First-principles data

wz-Al0.75Sc0.25N with a cation-site Ga concentration of 16.7%, Al28Sc12Ga8N48 SQS (one configuration), (0001) film strained biaxially by +2%, homogeneous +P to -P or reverse switching through the layered hexagonal structure by r²SCAN (remark: not checked against measurements) => switching barrier Eb 215.9 meV per formula unit, reaction energy of polarization switching, E_final − E_initial, without dopant rearrangement 4.5 meV per formula unit
Pt (Fm-3m), La on Pt's site at the coherent twin boundary on (111) by r²SCAN (remark: not checked against measurements) => E_seg at the site nearest the fault plane, negative for binding -0.224 eV, ΔE_seg (most favorable site near the fault, negative = segregation favored) -0.296 eV
clean (110) surface of molybdenum in comparison with amorphous TiO2 bearing 4.1 OH per square nanometer, initial uptake of MoCl5 with no inhibitor, precursor supplied at 10 Pa by transition-state theory on optB88-vdW//r2SCAN+rVV10 (no better than guessing on published processes) (remark: r2SCAN+rVV10 missed its lab check on sticking probabilities; first steps on ideal surfaces, not a film's selectivity; one patch of a glass that a learned potential made; this approach missed its lab check on selectivity; uptake on Mo(110) may be too high) => decadic logarithm of the uptake rate ratio r(Mo(110))/r(TiO2) at 250 °C 0.0, decadic logarithm of the uptake rate ratio r(Mo(110))/r(TiO2) at 400 °C 0.2, decadic logarithm of the uptake rate ratio r(Mo(110))/r(TiO2) at 550 °C 0.8
isolated neutral Sc–Fe diatomic system, lowest electronic state found, unrestricted calculation by scalar-relativistic CCSD(T) (remark: less sure, as one determinant describes the pair poorly; unlike r2SCAN's) => net number of unpaired spins at a separation of 1.8 Å 3
gas-phase dissociative ionization e⁻ + Mg(NHMe)2 → Mg(NHMe) + NHMe⁺ (rearranged) + 2 e⁻ by B2GP-PLYP-D3(BJ)//ωB97X-D3(BJ) (remark: not checked against measurements) => 0 K thermochemical threshold energy 9.09 eV
gas-phase reaction HfCl2(NMe2)2 → HfCl2(NMe2) + NMe2 by ωB97M-V//PBE0-D3(BJ) (remark: not checked against measurements) => BDE_298 396.1 kJ/mol, Gibbs free energy of reaction at 298 K and 1 bar 342 kJ/mol, Gibbs free energy of reaction at 500 K and 1 bar 304 kJ/mol, Gibbs free energy of reaction at 700 K and 1 bar 267 kJ/mol
reaction IrO2F(g) + e⁻ → IrOF⁺(g) + O(g) + 2e⁻ by PBE0-D3(BJ)//ωB97X-D3(BJ) (remark: not checked against measurements) => 0 K thermochemical threshold energy 14.82 eV
a-InGaZnO (In:Ga:Zn = 4:2:3), O atom (bonded to 4 Zn; 3.75 Å from the defect) at an O vacancy holding one H (charge +1; as H on metal; the missing O was bonded to 1 In, 1 Ga and 1 Zn; nearest metals Ga at 2.0 Å, Zn at 2.0 Å, In at 2.2 Å, In at 3.2 Å and In at 3.3 Å) by HSE06 on r2SCAN geometries (remark: such values missed their lab check; a learned potential made the glass; includes a lasting rearrangement of the glass) => ¹⁷O quadrupole coupling C_Q (eQV_zz/h) 1.68 MHz
amorphous In-Zn oxide (In:Zn = 1:2), O atom (bonded to 3 In and 1 Zn; 3.58 Å from the defect) at interstitial H (charge -1; as a hydroxyl; nearest metals Zn at 2.3 Å, Zn at 2.6 Å, Zn at 2.6 Å, Zn at 2.6 Å and Zn at 2.7 Å) by r²SCAN (remark: such values missed their lab check; a learned potential made the glass; it may ionize in a larger cell; metals trap two of the electrons, and in HSE06 such forms are almost never as stable as charge +1) => ¹⁷O quadrupole coupling C_Q (eQV_zz/h) 1.63 MHz, EFG asymmetry parameter η 0.14
ruthenium aluminide (Pm-3m, No. 221), unsupported (100) film with a thickness of 1.04 nm, made, 7 atomic layers, Al-terminated on both sides, ordered O adlayer of 5.6 atoms/nm² on the top surface, T = 300 K, transport along [011] by RPBE on rescaled r2SCAN geometries (remark: not checked against measurements) => width-normalized ballistic conductance 9.36 G₀/nm, conductance per unit cross-section in the ballistic limit 0.686 ×10¹⁵ S/m², area-normalized ballistic conductance relative to bulk 0.517, CRTA conductivity divided by the bulk value at identical τ 0.474, G_bal/G_bal,clean along the same crystal direction 0.952
isolated neutral Rb–Bi diatomic system, most stable electronic state found, E = 0 for the dissociated atoms by scalar-relativistic CCSD(T) (remark: not checked against measurements; lacks spin-orbit coupling, which matters here) => energy relative to the separated atoms at R = 1.1 Å 192.8 eV, energy relative to the separated atoms at R = 1.2 Å 131.2 eV, energy relative to the separated atoms at R = 1.3 Å 90.76 eV, energy relative to the separated atoms at R = 1.4 Å 63.42 eV, energy relative to the separated atoms at R = 1.5 Å 44.55 eV, energy relative to the separated atoms at R = 1.6 Å 31.39 eV
rock salt Al0.67Sc0.33N with Be on 6.25% of the cation sites and compensating vacancies on 2.08% of the N sites, stress-free, one quasi-random Al29Sc16Be3N47 cell by HSE06 on r2SCAN+rVV10 geometries (remark: the same calculation in r2SCAN+rVV10 missed its lab check) => relative energy with respect to the wurtzite phase 119.4 meV per formula unit
a-InGaZnO (In:Ga:Zn = 2:2:1), In atom (bonded to 5 O at 2.10 to 2.23 Å), defect-free, melt-quenched sample 5 by r²SCAN (remark: such values missed their lab check, which had only other elements; a learned potential made the glass; the sign means little, as η is near 1) => quadrupole coupling constant C_Q of ¹¹⁵In -189 MHz, EFG asymmetry parameter η 0.91
free-standing monolayer 1T-ZrSe2 by r2SCAN+rVV10 + spin-orbit coupling (remark: such values missed their lab check) => vacuum-referenced valence band maximum -5.83 eV
A-lanthanum oxide, lanthanum vacancy defect (v_La), charge 0, spin 1/2, about C1 symmetry, nucleus: La with 7 O at 2.27 to 2.86 Å, 3.35 Å from the atom with the most spin by PBEsol on HSE06 geometries (remark: a lower, rearranged state exists; the state is in doubt) => Voronoi spin population of the atom 0.006 electrons
bare AlN(10-10), O atom (in CHO2; bonded to C, and to Al of the surface; one of 2 alike) of reacted HCOOH (split into CHO2 (on Al) and H (on N)), coverage 1.08 per nm² by r2SCAN ΔSCF on r2SCAN+rVV10 geometries (remark: not checked against measurements; other products may be lower) => O 1s BE shift, initial-state part (reference: O bonded to C in gas-phase HCOOH) 1.14 eV
delta′-Al3Li, r²SCAN geometry by LAK => ρ₀ × λ, isotropic constant electron mean free path 8.34 ×10⁻¹⁶ Ω m²
amorphous In-Ga-Zn oxide (In:Ga:Zn = 2:3:1), Ga atom (with a share of the trapped electrons; neighbours O at 1.89, 1.90 and 1.93 Å; nearest metal In at 2.60 Å; 2.55 Å from the defect) at interstitial H (charge -1; as a hydroxyl; nearest metals Ga at 2.5 Å, In at 2.5 Å, Ga at 2.6 Å, Ga at 3.0 Å and Ga at 3.0 Å) by r²SCAN (remark: a learned potential made the glass; it may ionize in a larger cell; metals trap two of the electrons, and in HSE06 such forms are almost never as stable as charge +1) => number of s electrons gained within the atom's sphere on introducing the defect 0.10
CaPtGe2 (Immm), r2SCAN structure, axes a < b < c by LAK + Boltzmann transport with a constant mean free path (remark: the same calculation in r2SCAN missed its lab check; so anisotropic that a polycrystal's value can lie far from the mean) => apparent carrier concentration from the magnitude of the mean Hall coefficient at 295 K 9.45 ×10²² cm⁻³, Hall mobility per nm of mean free path at 295 K 0.289 cm2/V·s
MoO2(C2H5)Cl adsorbed on Mo(110) by r2SCAN+rVV10//rev-vdW-DF2 (remark: the same calculation in rev-vdW-DF2 missed its lab check) => formation energy relative to Mo(s), CH4(g), HCl(g), H2O(g) and H2(g) -3.24 eV
Ir(111), with a quarter layer of O in fcc hollows (2×2), S atom (bonded to 3 Ir of the surface) of reacted COS (split into CO (on Ir) and S (on Ir)), coverage 0.98 per nm² by RPBE ΔSCF on r2SCAN+rVV10 geometries (remark: its lab check passed, but had no case like this; other products may be lower) => BE(S 2p3/2) relative to the Fermi edge with single-line experimental calibration 162.12 eV
the reaction AlHI2* → AlHI* + I* on Al/Rh-terminated RhAl(110) by RPBE//rev-vdW-DF2 (remark: a bond is so stretched that an adsorbate may be little more than its pieces) => barrier height from the adsorbed reactant to the transition state 0.10 eV
sapphire (alumina), substitutional zinc impurity at the aluminum site next to an oxygen vacancy defect (Zn_Al–v_O), charge -1, atom: Al with 5 O at 1.80 to 2.00 Å, 2.0 Å from the defect by r2SCAN ΔSCF (remark: such values missed their lab check, which had only other elements) => ΔEB(Al 2p) relative to the perfect crystal -0.64 eV, initial-state term of ΔEB(Al 2p) (defective minus perfect crystal) -0.37 eV, final-state contribution to the Al 2p core-level shift relative to the perfect crystal -0.27 eV
gaseous GeHF2Cl⁻, doublet, anion of: chlorodifluorogermane by ωB97X-D3(BJ) => germanium–hydrogen distance 1.565 Å, shortest Ge–F bond length (central atom to ligand) 1.778 Å, longest centre–ligand distance r_max(Ge–F) 1.843 Å, germanium–chlorine distance 2.444 Å, θ_min(Cl–Ge–F) 95 deg, maximum Cl-Ge-F angle 162 deg